First-principles data

RPBE on r²SCAN geometries gives Ti in an interstitial position in CoSi2 in Fm-3m (remark: not checked against measurements) a solution energy (against bulk Ti) of -1.05 eV.
HSE06 on r²SCAN geometries predicts that an extra Ga atom in amorphous SiO2 of ordinary density, built by bond switching (charge +1, Fermi level at mid-gap, mean over cells' lowest sites) (remark: not checked against measurements; the glass is a bond-switching model) has a solution energy (against a free Ga atom) of -2.00 eV.
PBE0-D3(BJ) on r²SCAN+rVV10 geometries gives one triplet O2 molecule in amorphous SiO2 of ordinary density, built by bond switching (at one cell's lowest site, centred 3.25 Å from the nearest atom of the undisturbed glass, closest contact O to O 3.19 Å) (remark: not checked against measurements; the glass is a bond-switching model; the search can miss sites where the gas takes an electron or reacts) a solution energy (from the free gas, negative if bound) of -0.24 eV.
RPBE on r²SCAN geometries predicts that Fe in an interstitial position in NiSi in Pnma (remark: not checked against measurements; it pushes an atom of Ni off its site) has a solution energy (against bulk Fe) of 0.77 eV.
RPBE on r²SCAN geometries gives Ru on Al's site in Ta2AlC in P63/mmc (remark: not checked against measurements) a solution energy (against bulk Ru and bulk Al) of 0.79 eV.
HSE06 on r²SCAN geometries predicts that a single interstitial Cu atom in a-SiO2 (q = +2 e, Fermi level in mid-gap, arithmetic mean over the global-minimum sites of the cells) (remark: not checked against measurements; a learned potential made the glass) has a solution energy (against a free Cu atom) of 1.01 eV.
rev-vdW-DF2 on r²SCAN+rVV10 geometries predicts that one H2O molecule in La2O3 (amorphous) (most favorable site in one cell, center to nearest glass atom 2.51 Å before insertion, shortest contact after insertion 1.54 Å for H–O) (remark: not checked against measurements; a learned potential made the glass; for the intact gas, which may also react with the glass) has a solution energy (from the free gas, negative if bound) of -0.83 eV.
PBE0-D3(BJ) on r²SCAN+rVV10 geometries predicts that one CO molecule in OH-containing amorphous SiO2 (OH/Si molar ratio 1/6, cell composition Si36O75H6) (most favorable site in one cell, center to nearest glass atom 3.17 Å before insertion, shortest contact after insertion 3.15 Å for C–O) (remark: not checked against measurements; the glass is a bond-switching model) has a solution energy (from the free gas, negative if bound) of -0.33 eV.
optB86b-vdW on r²SCAN geometries predicts that a Sn-for-Zr substitution in ZrN in Fm-3m (remark: not checked against measurements) has a solution energy (against bulk Sn and bulk Zr) of 6.28 eV.
PBEsol on r²SCAN geometries predicts that Mo on Ni's site in NiAl in Pm-3m (rich limits set by the pure elements or spontaneous vacancies, ignoring other compounds) (remark: not checked against measurements) has a solution energy (Ni-rich, Mo from bulk Mo) of 1.99 eV and a solution energy (Al-rich, Mo from bulk Mo) of 0.87 eV.
optB86b-vdW on r²SCAN geometries predicts that an Au-for-N substitution in Mo2N in I41/amd (remark: not checked against measurements; the host's order may not be its lowest; the perfect host can distort, which makes this less sure) has a solution energy (against bulk Au and N2) of 7.29 eV.
DD-PBE0 on r²SCAN geometries gives an extra Mo atom in amorphous Zr2Al2O7 (charge 0, mean over cells' lowest sites) (remark: not checked against measurements; a learned potential made the glass; an electronic state is unsure) a solution energy (against a free Mo atom) of -1.53 eV.
r2SCAN predicts that a single interstitial Cu atom in a-SrTiO3 (q = +1 e, Fermi level in mid-gap, arithmetic mean over the global-minimum sites of the cells) (remark: not checked against measurements; a learned potential made the glass) has a solution energy (against bulk Cu) of 0.39 eV and a solution energy (against a free Cu atom) of -3.51 eV.
DD-PBE0 on r²SCAN geometries gives an interstitial Ru in PSG, P/Si = 0.125 (q = +3 e, Fermi level in mid-gap, arithmetic mean over the global-minimum sites of the cells) (remark: not checked against measurements; the glass is a bond-switching model) a solution energy (against a free Ru atom) of 1.66 eV.
r2SCAN gives an interstitial Li in organosilicate glass (SiCOH) with CH2 making up a quarter of the inter-silicon bridges (q = +1 e, Fermi level in mid-gap, arithmetic mean over the global-minimum sites of the cells) (remark: not checked against measurements; the glass is a bond-switching model) a solution energy (against bulk Li) of -1.08 eV and a solution energy (against a free Li atom) of -2.65 eV.
RPBE on r²SCAN geometries gives a Pd-for-N substitution in TiN in Fm-3m (remark: not checked against measurements) a solution energy (against bulk Pd and N2) of 5.99 eV.